With EAM (force field), we obtain for NiCuAl₂ (P2/m, #10) ((001) plane strained biaxially by -0.5%) (remark: doubtful: it relaxed to a cell whose proportions differ from the given one's by over 8%) a volume of 14.1 Å³/atom. Calculations on PbSi4C5 (R3m) with DFT (PBE) yield a volume of 12.0 Å³/atom.